DFT results

Ag<sub>3</sub>InGa<sub>2</sub>Se<sub>6</sub> [I-4], zinc interstitial
functional: the study of a defect (r²SCAN+rVV10, against HSE06's band edges)
mid-gap defect formation energy in the most favourable chemical-potential limit: 1.90 eV
interstitial E<sub>f</sub> at E<sub>F</sub> = E<sub>g</sub>/2 (elemental chemical potential): 0.70 eV